- In3AsSe3 [Cm, no. 8]: r2SCAN+rVV10 shifted to the HSE06 gap n_∞ 2.78, high-frequency relative permittivity 7.72, refractive index n (λ = 589 nm) 3.08, static electronic birefringence 0.029, birefringence Δn at 589 nm 0.180, photon energy at which the direct absorption coefficient reaches 1 μm⁻¹ 1.15 eV
- NpSrBr6 [C2/m, no. 12]: r2SCAN+rVV10 shifted to the HSE06 gap n_∞ 1.85, high-frequency relative permittivity 3.42, refractive index n (λ = 589 nm) 1.91, static electronic birefringence 0.028, birefringence Δn at 589 nm 0.030, Abbe value 19
- CdSbAt [P2_1/m, no. 11]: r2SCAN shifted to the HSE06 gap + spin-orbit coupling n_∞ 3.06, high-frequency relative permittivity 9.39, refractive index n (λ = 589 nm) 3.33, static electronic birefringence 0.230, birefringence Δn at 589 nm 0.162, photon energy at which the direct absorption coefficient reaches 1 μm⁻¹ 0.54 eV
- CrMnMg14O16 [Pmmm, no. 47]: r2SCAN+U shifted to the HSE06 gap n_∞ 1.75, high-frequency relative permittivity 3.05, refractive index n (λ = 589 nm) 1.77, static electronic birefringence 0.018, birefringence Δn at 589 nm 0.021, photon energy at which the direct absorption coefficient reaches 1 μm⁻¹ 2.80 eV
- CuPb2O2BrCl [Cm, no. 8]: r2SCAN+rVV10 shifted to the HSE06 gap n_∞ 2.31, high-frequency relative permittivity 5.33, refractive index n (λ = 589 nm) 2.58, static electronic birefringence 0.056, birefringence Δn at 589 nm 0.186, photon energy at which the direct absorption coefficient reaches 1 μm⁻¹ 2.27 eV
- AgHg2AsO4 [Pbam]: r2SCAN shifted to the HSE06 gap n_∞ 2.23, high-frequency relative permittivity 4.99, refractive index n (λ = 589 nm) 2.40, static electronic birefringence 0.244, birefringence Δn at 589 nm 0.347, photon energy at which the direct absorption coefficient reaches 1 μm⁻¹ 2.67 eV
- SnPbLi2SeS3 [Cm, no. 8]: r2SCAN shifted to the HSE06 gap n_∞ 2.57, high-frequency relative permittivity 6.63, refractive index n (λ = 589 nm) 2.83, static electronic birefringence 0.074, birefringence Δn at 589 nm 0.127, Abbe value 6.9
- Bi4Ba8O17 [Cm, no. 8]: r2SCAN shifted to the HSE06 gap n_∞ 2.19, high-frequency relative permittivity 4.80, refractive index n (λ = 589 nm) 2.46, static electronic birefringence 0.064, birefringence Δn at 589 nm 0.217, photon energy at which the direct absorption coefficient reaches 1 μm⁻¹ 1.91 eV
- Co3Cs4F10 [P-1, no. 2]: r2SCAN+U shifted to the HSE06 gap n_∞ 1.53, high-frequency relative permittivity 2.35, refractive index n (λ = 589 nm) 1.54, static electronic birefringence 0.004, birefringence Δn at 589 nm 0.004, Abbe value 75
- CrMnY2O6 [P2_1/c, no. 14]: r2SCAN+U shifted to the HSE06 gap n_∞ 2.20, high-frequency relative permittivity 4.85, refractive index n (λ = 589 nm) 2.35, static electronic birefringence 0.150, birefringence Δn at 589 nm 0.277, photon energy at which the direct absorption coefficient reaches 1 μm⁻¹ 2.73 eV
- In3PbK3Br8 [R-3m, no. 166]: r2SCAN+rVV10 shifted to the HSE06 gap n_∞ 1.94, high-frequency relative permittivity 3.77, refractive index n (λ = 589 nm) 2.02, static electronic birefringence 0.009, birefringence Δn at 589 nm 0.011, Abbe value 16
- CaMg(PO4)F [C2/c]: r2SCAN shifted to the HSE06 gap n_∞ 1.61, high-frequency relative permittivity 2.58, refractive index n (λ = 589 nm) 1.62, static electronic birefringence 0.026, birefringence Δn at 589 nm 0.027, Abbe value 82; vs measured: refractive index 1.594 (isokite, at 589 nm, monoclinic)